{"formula": "clean TiN(100) slab", "case": "Cl atom (bonded to Mo, and to Ti of the surface; one of 3 alike) of intact adsorbed MoOCl4, coverage 0.86 per nm²", "xc": "r2SCAN ΔSCF on r2SCAN+rVV10 geometries", "remark": "not checked against measurements; partly dissociated, with a bond stretched by over 18%; may be in another magnetic state; may include a change of magnetic state", "core-level Cl 2p3/2 binding-energy shift (relative to Cl bonded to Mo in gaseous MoOCl4, after adding the adsorbate-free surface's work function) [eV]": -4.79, "final-state (screening) part of the Cl 2p3/2 shift (relative to Cl bonded to Mo in gaseous MoOCl4, after adding the adsorbate-free surface's work function) [eV]": -2.45}
{"formula": "clean (111) surface of aluminum", "case": "Cl atom (bonded to 2 Al of the surface) of reacted ClF3 (split into Cl (on Al) and 3 × F (on Al)), coverage 0.91 per nm²", "xc": "r2SCAN ΔSCF on r2SCAN+rVV10 geometries", "remark": "not checked against measurements; other products may be lower", "core-level Cl 2p3/2 binding-energy shift (relative to Cl bonded to 3 F in gaseous ClF3, after adding the adsorbate-free surface's work function) [eV]": -9.41, "initial-state part of the Cl 2p3/2 shift (relative to Cl bonded to 3 F in gaseous ClF3, after adding the adsorbate-free surface's work function) [eV]": -6.04, "final-state (screening) part of the Cl 2p3/2 shift (relative to Cl bonded to 3 F in gaseous ClF3, after adding the adsorbate-free surface's work function) [eV]": -3.37}
{"formula": "(0001)-oriented β-Si3N4 with surface concentrations of 6.0 × 10¹⁴ NH2/cm² and 6.0 × 10¹⁴ NH/cm²", "case": "Cl atom (in Cl3H5HfN3Ti; bonded to Ti; accepting 2 H bonds from N) of the adsorbed product of the step Hf-N-H* + TiCl4 → Hf-N-TiCl3* + HCl (earlier: HfCl4 binds at N-H and loses Cl as HCl, then NH3 replaces the grafted group's Cl with NH2, releasing HCl (three times)), coverage 0.67 per nm²", "xc": "HSE06 ΔSCF on r2SCAN+rVV10 geometries", "remark": "not checked against measurements; the product may have lower forms", "core-level Cl 2p3/2 binding-energy shift (relative to Cl bonded to Ti in gaseous TiCl4) [eV]": -4.82}
{"formula": "bare Ru(0001)", "case": "Cl atom (in Cl4W; bonded to W, and to Ru of the surface; one of 3 alike) of reacted WCl6 (split into Cl4W (on Ru) and 2 × Cl (on Ru)), coverage 0.99 per nm²", "xc": "RPBE ΔSCF on r2SCAN+rVV10 geometries", "remark": "not checked against measurements; other products may be lower", "core-level Cl 2p3/2 binding-energy shift (relative to Cl bonded to W in gaseous WCl6, after adding the adsorbate-free surface's work function) [eV]": -1.83}